Computed values

compound  symmetry  functional  result
GeI2Br  C2/m, no. 12  HSE06  computed VBM–CBM gap 3.0 eV
WSeBr  F-43m  r2SCAN  formation energy -0.5 eV atom⁻¹
NiBeB  Cmcm, no. 63  r2SCAN  magnetic moment per atom 0.0 μB/atom
LiEu2NiN2  Pmmm, no. 47  r2SCAN  bulk modulus B0 90 GPa
ZnCo2F6  Immm  r2SCAN+rVV10  computed VBM–CBM gap 2.8 eV
SrBeGeO4  Cc, no. 9  GW (G0W0@r2SCAN)  computed VBM–CBM gap 7.1 eV
Sc2RuTe2  I-42d, no. 122  r2SCAN  volumetric mass density 6.35 g/cm^3; decomposition energy (negative if stable) 140 meV per atom; E_coh 4.77 eV atom⁻¹; Fermi-level density of states 0.09 per eV per atom
RbMnO2  Pnma  r2SCAN  volumetric mass density 4.09 g/cm^3; E_coh 4.26 eV atom⁻¹; Fermi-level density of states 0.08 per eV per atom
NaCuO2  C2/m, no. 12  r2SCAN  ΔE for O2 release 2.55 eV per molecule; first-step weight loss due to O2 release 6.7 %
NaMnO2  Pmmn  PBE+U  formation energy -2.0 eV atom⁻¹
K2PbO3  Cmc21  r2SCAN  magnetic moment per atom 0.0 μB/atom
RbLa3O4F2  P-3m1, no. 164  HSE06  magnetic moment per atom 0.0 μB/atom
RbMnCu3As2  Pnma, no. 62  r2SCAN+rVV10  formation energy -0.3 eV atom⁻¹
MnTcBr6  P312, no. 149  r2SCAN+U+rVV10  largest atom-resolved magnetic moment 4.50 Bohr magnetons; μ0M 0.00 T; lowest energy among non-FM spin configurations, referenced to FM -20 meV per magnetic atom
MgP2O6  I-42m  r2SCAN  volume per atom 20 Å^3/atom
Cu3Zn2V2O10  P-3m1, no. 164  r2SCAN  largest atom-resolved magnetic moment 0.60 Bohr magnetons; μ0M 0.00 T; lowest energy among non-FM spin configurations, referenced to FM -19.6 meV per magnetic atom